Compound & Space group & Case & Functional & Result \\
\hline
Ca2Y3In3Te8 & R-3m & - & DFT-HSE06 & calculated bandgap 0.61 eV \\
chalcopyrite CuBS$_2$ & - & - & Boltzmann equation in r²SCAN & fraction of the phonon thermal conductivity carried by interband tunneling at room temperature (r2SCAN BTE) 1.93 %; max/min LTC anisotropy at room temperature (DFT-r2SCAN + BTE) 1.16; lattice thermal conductivity along the least conductive direction at room temperature (r2SCAN) 11.0 W m-1 K-1; mean fractional phonon linewidth at room temperature from r²SCAN Boltzmann transport calculations 1.60 %; κ$_l$,avg (300 K, phonon BTE, r2SCAN) 11.60 W m-1 K-1 \\
Sn$_3$As$_4$ & P$\bar{4}$3m, no. 215 & - & r²SCAN+rVV10 & K$_0$ 45 GPa \\
Ir$_2$MgO$_4$ & Fd$\bar{3}$m, no. 227 & - & DFT-HSE06 & calculated bandgap 2.92 eV \\
NiBe$_2$O$_3$ & P4$_2$/mmc, no. 131 & - & DFT-r2SCAN & electronic contribution to the dielectric constant from r2SCAN 4.52 \\
HgHf$_2$C & R$\bar{3}$m, no. 166 & - & DFT-r2SCAN & V/N 17.2 Å3/atom \\
Ti$_3$MgN$_4$ & Pm$\bar{3}$m, no. 221 & - & DFT-r2SCAN & V/N 9.5 Å3/atom \\
Ta$_2$Hf$_2$C$_2$AsP & P6$_3$mc, no. 186 & - & DFT-r2SCAN & net magnetic moment μ 0.00 Bohr magnetons per atom \\
Pt$_2$LaB & P6$_2$22, no. 180 & - & DFT-r2SCAN & calculated density 12.59 g cm⁻³; decomposition energy (negative if stable) -17 meV per atom; D(E$_F$) 0.26 per eV per atom \\
IrTcSi$_3$ & Pna2$_1$, no. 33 & - & DFT-r2SCAN & formation energy -0.61 eV/atom \\
SnSiTe$_2$ & Cm, no. 8 & - & DFT-HSE06 & calculated minimum direct energy gap 0.54 eV \\
ScSbSe & P4/nmm & (110) surface & DFT-r2SCAN & E$_{surf}$ 0.49 J/m² \\
Sn$_4$ZnNa$_2$Ge & I$\bar{4}$2d, no. 122 & (001) face & DFT-r2SCAN & E$_{surf}$ 0.62 J/m² \\
Zr8Re & C2/m & - & DFT-r2SCAN & net magnetic moment μ 0.00 Bohr magnetons per atom \\
CdNaBSe$_3$ & P$\bar{1}$, no. 2 & - & r²SCANh & ε$_s$ 9.0 \\
Ga$_3$FeN$_4$ & Pmm2, no. 25 & - & DFT-r2SCAN & highest magnetic moment on any atom 3.47 μB; μ$_{0M}$ 0.00 T; energetic preference for ferromagnetism over the lowest-lying alternative ordering -299 meV per magnetic atom \\
CsZnPbSb & I4/mmm & - & r²SCAN+rVV10 & formation energy -0.26 eV/atom \\
Ta$_5$Ti$_4$O & Immm, no. 71 & - & DFT-r2SCAN & modulus of elasticity in shear 50 GPa; Young modulus 135 GPa \\
GaGe$_2$As & R3m, no. 160 & temperature: 300, mass of: Ga, mass: 27.0 & Boltzmann equation in r²SCAN+rVV10, with Ga's mass set to 27 & κ$_l$,avg (300 K, BTE, r2SCAN, mass of one element modified) 40.78 W m-1 K-1; lattice thermal conductivity along the most conductive direction at room temperature (BTE, r2SCAN, atomic mass of one element changed) 46.16 W m-1 K-1; lowest directional κ$_L$ at room temperature (r2SCAN, phonon BTE, mass of one element altered) 30.02 W m-1 K-1; κ$_{lat}$ anisotropy ratio (max/min) at room temperature from the r2SCAN phonon BTE with mass substitution on a single element 1.54; isotopically pure average lattice thermal conductivity at room temperature (r2SCAN, BTE, one element's mass changed) 44.15 W m-1 K-1; mean fractional linewidth ⟨Γ/ω⟩ at room temperature from the phonon BTE (r2SCAN, one element assigned a different mass) 0.38 % \\
GaAg$_2$Rb$_3$S$_4$ & P2$_1$/c, no. 14 & - & r²SCAN+rVV10 & modulus of elasticity in shear 9 GPa; Young modulus 23 GPa \\
Zr$_3$HfMg$_2$N$_6$ & C2, no. 5 & - & DFT-r2SCAN & modulus of elasticity in shear 158 GPa; Young modulus 383 GPa \\
GeP & R3m, no. 160 & - & TASK & calculated smallest vertical gap minus fundamental gap at the TASK level 1.36 eV \\
A15 IrMo$_3$ & - & - & DFT-PBEsol & net magnetic moment μ 0.00 Bohr magnetons per atom \\
GaSrP & Pnma, no. 62 & - & DFT-r2SCAN & calculated bandgap 0.54 eV \\